Calculated properties

1. BaTmAgSe$_3$ (Cmcm): r2SCAN+rVV10 shifted to the HSE06 gap static refractive index n(0) 2.56, high-frequency dielectric constant ε$_∞$ 6.58, index of refraction at 589 nm 2.76, optical birefringence (λ → ∞) 0.053, Δn at 589 nm 0.085, threshold energy for direct absorption of 1 per micrometer 2.50 eV